When the reaction Mo(CH2CHCH2)2* → Mo(CH2CHCH2)(CH2CHCH)* + H* on Mo(110) is calculated with optB88-vdW//rev-vdW-DF2 (remark: this method puts whole depositions too far uphill), the energy change of the surface reaction, each species adsorbed on its own is -0.09 eV.

When the reaction Ru(dmbd)(CO)3 → C9H9O3Ru* + H* (by C-H scission; Ru(dmbd)(CO)3 = tricarbonyl(2,3-dimethylbutadiene)ruthenium) at a full inhibitor layer of butanal (bound by butanal → C4H7O* + ½ H2; 3.8 per nm²) on bare Ru(0001) (1.57 nm² cell) is calculated with r²SCAN+rVV10 (remark: not checked against measurements; a product has no bond to the surface, and might desorb; the inhibitors move aside, over an unknown barrier), the reaction energy to the adsorbed products, relative to the separated reactants is 0.48 eV.